Computed values

Crystal, Case, Method, Remark, Core-level Al 2p3/2 binding-energy shift (relative to Al bonded to Cl in gaseous aluminium monochloride) [eV], Initial-state part of the Al 2p3/2 shift (relative to Al bonded to Cl in gaseous aluminium monochloride) [eV], Final-state (screening) part of the Al 2p3/2 shift (relative to Al bonded to Cl in gaseous aluminium monochloride) [eV]
"hydroxylated α-Al2O3(0001), with 15.3 bridging OH per nm²", "Al atom (bonded to Cl, and to O of the surface) of intact adsorbed AlCl, coverage 0.73 per nm²", r2SCAN ΔSCF on r2SCAN+rVV10 geometries, "not checked against measurements; partly dissociated, with a bond stretched by over 18%", -4.40, -2.70, -1.70